DFT results

formula & case & method & remark & In 3d5/2 binding energy (referenced to the vacuum level of the adsorbate-free surface, calibrated to one measured line) [eV] \\
\hline
In₂O₃(111) (bixbyite, clean surface) & surface In atom (bonded to 5 O, and to Cl of the adsorbate; 0.9 Å below the adsorbate-free surface's top heavy atom; one of 2 alike) beside reacted BCl3 (split into BCl2 (on O) and Cl (on In)), adsorption density 0.56 nm⁻² & HSE06 ΔSCF on r2SCAN+rVV10 geometries & its lab check passed, but had no case like this; its calibration, in a metal, may not carry over; other products may be lower & 449.67 \\